Computed values

PBE predicts that ordered AgBiSe₁.₅S₀.₅ (#44) (constrained to the Na₂Bi₂Se₃S lattice) has a calculated band gap of 0.23 eV.